Calculated properties

TiNbV4 (F-43m), on the lattice of TiNbCr4 by HSE06 → near-Fermi-level density of states (DOS, window half-width ≈ 0.2 eV) 1.310 states/eV per atom
PbInTe (R-3m), at the lattice parameters of InGeTe by rVV10 → near-Fermi-level density of states (DOS, window half-width ≈ 0.2 eV) 0.211 states/eV per atom
Pt2ZrCa (P4/mmm) by LDA (VWN) (remark: doubtful) → near-Fermi-level density of states (DOS, window half-width ≈ 0.2 eV) 0.574 states/eV per atom, average electron speed at the Fermi level 5.035 10⁵ m/s
Ga5N4As (I-4m2), at the lattice parameters of Al5N4As by N12 → near-Fermi-level density of states (DOS, window half-width ≈ 0.2 eV) 0.092 states/eV per atom
Y4C2SbAs (P-6m2) by r2SCAN → near-Fermi-level density of states (DOS, window half-width ≈ 0.2 eV) 0.275 states/eV per atom
Al3ZnSr3Si2 (P-62m) by revTPSS (remark: doubtful) → near-Fermi-level density of states (DOS, window half-width ≈ 0.2 eV) 0.420 states/eV per atom
Cu2Sb-type AlMnGe, +1% axial strain in the [001] direction by AM05 → near-Fermi-level density of states (DOS, window half-width ≈ 0.2 eV) 0.439 states/eV per atom, spin polarisation near the Fermi level 6.79 %, maximum site-projected spin moment 2.182 μ_B; vs experiment: unstrained AlMnGe (Cu2Sb type, P4/nmm): ordered moment 1.7 μB (for Mn, M(I) site)
ordered Mg0.2Zn0.8Te (R-3m) by optB86b-vdW+U → near-Fermi-level density of states (DOS, window half-width ≈ 0.2 eV) 0.376 states/eV per atom
ZnCo2Nb (Fm-3m), -1.2% (001) biaxial strain by LDA → near-Fermi-level density of states (DOS, window half-width ≈ 0.2 eV) 0.885 states/eV per atom, average electron speed at the Fermi level 2.283 10⁵ m/s, maximum site-projected spin moment 0.000 μ_B
IrTiAs (P-62m) by PBEsol → near-Fermi-level density of states (DOS, window half-width ≈ 0.2 eV) 0.812 states/eV per atom, Voigt–Reuss–Hill shear modulus 77.12 GPa, isotropic Young's modulus in the Voigt–Reuss–Hill (VRH) scheme 206.7 GPa, elastic stiffness constant C11 344.7 GPa, elastic stiffness constant C12 173.3 GPa, elastic stiffness constant C13 160.1 GPa
MnBaPF (P4/nmm) by r2SCAN+rVV10 → near-Fermi-level density of states (DOS, window half-width ≈ 0.2 eV) 0.345 states/eV per atom, spin polarisation near the Fermi level -50.69 %, maximum site-projected spin moment 4.245 μ_B
SnPt6Sb (Fm-3m) by PBEsol → near-Fermi-level density of states (DOS, window half-width ≈ 0.2 eV) 0.472 states/eV per atom, Voigt–Reuss–Hill shear modulus 50.58 GPa, isotropic Young's modulus in the Voigt–Reuss–Hill (VRH) scheme 141.1 GPa, elastic stiffness constant C11 282.5 GPa, elastic stiffness constant C12 192.6 GPa, elastic stiffness constant C44 54.73 GPa
Sn2Si3C4Ge (R3m), external pressure of 4.5 GPa by r2SCAN → near-Fermi-level density of states (DOS, window half-width ≈ 0.2 eV) 0.098 states/eV per atom
ZrAu (P4/nmm) by AM05 → near-Fermi-level density of states (DOS, window half-width ≈ 0.2 eV) 0.540 states/eV per atom, average electron speed at the Fermi level 4.693 10⁵ m/s
NiMoGe (P-6m2) by PBEsol → near-Fermi-level density of states (DOS, window half-width ≈ 0.2 eV) 1.095 states/eV per atom, average electron speed at the Fermi level 2.417 10⁵ m/s, Voigt–Reuss–Hill shear modulus 88.34 GPa, isotropic Young's modulus in the Voigt–Reuss–Hill (VRH) scheme 234.4 GPa, elastic stiffness constant C11 344.9 GPa, elastic stiffness constant C12 204.1 GPa
Ni2PtRu3 (P3m1) by PBEsol → near-Fermi-level density of states (DOS, window half-width ≈ 0.2 eV) 1.300 states/eV per atom, spin polarisation near the Fermi level -39.27 %, Voigt–Reuss–Hill shear modulus 124.4 GPa, isotropic Young's modulus in the Voigt–Reuss–Hill (VRH) scheme 325.5 GPa, elastic stiffness constant C11 499.6 GPa, elastic stiffness constant C12 193.5 GPa